Sn$_{5}$TeSe$_{5}$ in No. 2, S on the Se site (S$_\text{Se}$) (site 1 of 3), 1 out of 15 by DFT-r2SCAN → mean dopant-site bond length (CN = 4) 2.805 Å
Au$_{4}$Zn$_{3}$In in No. 123 by DFT-r2SCAN → unit-cell edge length a 4.504 Å, cell length c 6.578 Å
FePd$_{9}$Ag$_{2}$ in No. 123 by DFT-PBEsol → near-Fermi-level density of states (DOS, window half-width ≈ 0.4 eV) 0.961 states/eV per atom, degree of spin polarisation around E$_{F}$ -19.05 %, largest local spin magnetic moment μ$_{spin}$ 3.318 μB
Ta$_{2}$NbVO$_{10}$ in No. 115 by DFT-r2SCAN (remark: doubtful) → directional harmonic mean hole mass ⟨1/m$_{h}$*⟩⁻¹ 1.713 m0
AuSnAs in P3m1, Pb substituting for Sn, 1 in 9 by DFT-r2SCAN → near-Fermi-level density of states (DOS, window half-width ≈ 0.4 eV) 0.479 states/eV per atom
FeCo$_{2}$Ni$_{5}$ in No. 65 by DFT-r2SCAN → density 9.016 g/cc, average nearest-neighbour interatomic distance 2.450 Å, unit-cell edge length a 6.952 Å, lattice constant b 7.153 Å, cell length c 3.461 Å, average distance from Co to its 12 nearest neighbors 2.478 Å
Cs$_{5}$AuAsP in No. 160 by DFT (LDA) (remark: doubtful: it includes the strain energy of another functional's geometry) → ΔH$_{f}$ -0.4 eV atom⁻¹
V$_{5}$Ga$_{3}$ in No. 69, neutral Ga-site vacancy (v$_\text{Ga}$) (10-fold site), V-rich environment, 32 atoms per supercell by DFT (LDA) (remark: doubtful: it includes the strain energy of another functional's geometry) → defect formation enthalpy ΔH$_{f}$ 3.6 eV
Bi$_{8}$Te$_{3}$ in No. 12, Sn on the Bi site (Sn$_\text{Bi}$) (site 4 of 4), 1 out of 24 by OFR2 → theoretical gap between the highest occupied and lowest unoccupied levels 0.000 eV
Ni$_{2}$VP$_{3}$ (110) in No. 26, film 9.0 angstroms in thickness by r²SCAN-L (remark: doubtful: it includes the strain energy of another functional's geometry) → surface formation energy 1.0 J/m2
VW in Pm-3m, Zr substituting for V, 1 in 16 by AM05 → near-Fermi-level density of states (DOS, window half-width ≈ 0.4 eV) 0.931 states/eV per atom
NiRu$_{2}$Si$_{2}$ in No. 51 by DFT-r2SCAN → density 7.736 g/cc, average nearest-neighbour interatomic distance 2.431 Å, unit-cell edge length a 5.108 Å, lattice constant b 3.854 Å, cell length c 6.913 Å, average distance from Ru to its 10 nearest neighbors 2.539 Å
IrNiSn$_{4}$ (101) in No. 123, film 3.6 angstroms in thickness by BEEF-vdW → vacuum work function 4.3 eV
Mo$_{6}$Cr$_{7}$ in No. 166, Hf on the Mo site (Hf$_\text{Mo}$) (8-fold site), 1 out of 24 by DFT-r2SCAN → near-Fermi-level density of states (DOS, window half-width ≈ 0.4 eV) 1.027 states/eV per atom
In$_{3}$Ga$_{2}$P$_{2}$Sb$_{3}$ in No. 5, Ni on the Ga site (Ni$_\text{Ga}$), 1 out of 6 by DFT-HSE06 → theoretical gap between the highest occupied and lowest unoccupied levels 0.000 eV, theoretical maximum bandgap in the neighbourhood of the Fermi energy 0.235 eV
Ce2In, (11-20) film, about 8 Å thick, with Y for the outermost Ce by DFT-PBEsol → vacuum work function 3.5 eV
Co$_{2}$Ni$_{3}$ (001) in No. 139, film 17.5 angstroms in thickness by r²SCAN+rVV10 → vacuum work function 4.6 eV
MoAl4 in Cm, Ni substituting for Al (site 2 of 7), 1 in 24 by DFT-PBEsol → near-Fermi-level density of states (DOS, window half-width ≈ 0.4 eV) 0.463 states/eV per atom
TiVC2 in P63/mmc, (11-20) surface, 4.5 Å film by DFT-HSE06 (remark: doubtful: it includes the strain energy of another functional's geometry) → surface formation energy 3.4 J/m2
TiNbMoZn (110) in No. 99, film 6.9 angstroms in thickness by DFT-PBEsol → near-Fermi-level density of states (DOS, window half-width ≈ 0.2 eV) 0.985 states/eV per atom
monoclinic Cd₃SSeTe in Cc by DFT-HSE06 → V/N 30 Å³ per atom
Ba$_{2}$UZnO$_{6}$ in No. 225, Sr on the Ba site (Sr$_\text{Ba}$), 1 out of 8 by DFT-HSE06 → theoretical maximum bandgap in the neighbourhood of the Fermi energy 3.717 eV, theoretical gap between the highest occupied and lowest unoccupied levels 3.717 eV
Li$_{2}$TiN$_{2}$ in No. 164, neutral interstitial H atom (H$_\text{i}$), supercell size: 45 atoms by optB88-vdW → total spin magnetic moment of the cell 0.943 μB, largest local spin magnetic moment μ$_{spin}$ 0.187 μB
matlockite-type BiOCl, neutral Cl-site vacancy (V$_\text{Cl}$), 24-atom cell, μ$_{i}$ = μ$_{i}$(pure element) by DFT (LDA) (remark: doubtful) → defect formation enthalpy ΔH$_{f}$ 3.7 eV